Calculations on monoclinic AgBO2 (Cc) with DFT-HSE06 yield a theoretical smallest direct gap of 2.83 eV.
Calculations on orthorhombic HgGeSe3 (C2221) (wavelength: 470, thickness: 400, diameter: 20, bias: 0.8, gap: HSE06, bands: semilocal) with a photodiode's simulation (drift-diffusion, with HSE06's gap and AMSET on r2SCAN's bands) yield a PD bandwidth of 23.84 GHz, a quantum efficiency under 470 nm illumination of 100 %, a bandwidth × quantum efficiency of 23.81 GHz and a J_sat of 5208.3 A/cm².
With r2SCAN, from the optical spectrum, we obtain for cubic Ir4Sn7Ge (P-43m) a plasma frequency of the Drude term of 5.16 eV.
With DFT-r2SCAN, we obtain for CsFe4Se4 (Amm2) a formation enthalpy of -0.63 eV atom⁻¹.